The oxygen self-interstitial (Oᵢ) in cubic indium oxide (charge +1, spin 1/2, about C1 symmetry, nucleus: In with 6 O at 2.12 to 2.24 Å, 4.62 Å from the atom with the most spin) was studied in HSE (remark: the isotropic part lacks core polarization), where its isotropic ¹¹⁵In hyperfine coupling a equals -6.39 MHz and its axial ¹¹⁵In hyperfine coupling b (A∥ = a + 2b) equals 0.17 MHz.
A gallium-site vacancy (V_Ga) in IGZO (space group P2/m) (Ga and Zn ordered in rows, charge 0, spin 1/2, about C1 symmetry, nucleus: In with 6 O at 2.12 to 2.34 Å, 2.34 Å from the atom with the most spin) was studied in DD-PBE0 on HSE06 geometries (remark: the state is in doubt; the isotropic part lacks core polarization), where its isotropic ¹¹⁵In hyperfine coupling a equals -38.3 MHz and its axial ¹¹⁵In hyperfine coupling b (A∥ = a + 2b) equals 8.80 MHz.